DFT results

When BiSb3Te6 (space group R3m, no. 160) (under uniaxial strain of +1.2% in the [1-100] direction) is calculated with PBE+D3(BJ), the mean transverse strain is -0.400 %.

We ran DFT-PBEsol on SiCO4 (space group Cc, no. 9) and found that its formation energy is -1.90 eV/atom.

When La2GeBr2 (space group R-3m, no. 166) is calculated with r2SCAN+D3(BJ), the formation energy is -1.87 eV/atom.

When Ba2ZrPbO6 (space group I4/m) (-0.8% biaxial strain in the (001) plane) is calculated with MACE-MPA-0 (machine-learned potential), the volume is 15.7 Å³/atom.

When GaInSc2S6 (space group Cm, no. 8) is calculated with DFT (LDA) (remark: doubtful), the electron effective mass is 0.51 m_e.

When Al2AsSb (space group Cm, no. 8) (Cm ordering, 44% unlike pairs) is calculated with PBE+D3 (remark: doubtful: it includes the strain energy of another functional's geometry), the formation energy is -0.28 eV/atom.

When MoW2 (space group P-3m1, no. 164) (biaxial ε∥ = -0.75%, (0001) plane) is calculated with DFT-PBEsol, the volume is 15.4 Å³/atom.

When ThRu2 (space group Fd-3m) (-1% biaxial strain in the (001) plane) is calculated with DFT (r2SCAN) (remark: without LO-TO splitting), the highest zone-center phonon is 240 cm-1.

When ZrAl2PbO6 (space group I-42m, no. 121) is calculated with HSE06@PBE, the calculated smallest direct gap is 4.189 eV.

We ran GFN1-xTB (tight binding) on W2S3Se (space group P-3m1, no. 164) and found that its calculated smallest direct gap is 1.910 eV.

We ran DFT (r2SCAN) on Zn5S3SeTe (space group Imm2, no. 44) (biaxial ε∥ = -1%, (001) plane) and found that its energy relative to the unstrained cell is 1.274 meV/atom and its mean in-plane stress, positive in tension is -0.807 GPa.

When Mo5HfN6 (space group C2/m, no. 12) is calculated with DFT-PBEsol, the mean distance from the Hf site to its 6 nearest neighbours is 2.199 Å.

We ran DFT-PBE on SnSiGe2O8 (space group P-1) (+1% biaxial strain in the (001) plane, other dimensions held) and found that its electron effective mass is 0.22 m_e.

We ran DFT (r2SCAN) on RuCrCN (space group P63mc) (at 5 GPa) and found that its volume is 9.0 Å³/atom.

When In4As3P (space group P-43m) is calculated with DFT-PBEsol, the formation energy is -0.20 eV/atom.

We ran MACE-MPA-0 (machine-learned potential) on Hf5CN4 (space group I4/m, no. 87) (remark: without LO-TO splitting) and found that its highest zone-center phonon is 545 cm-1.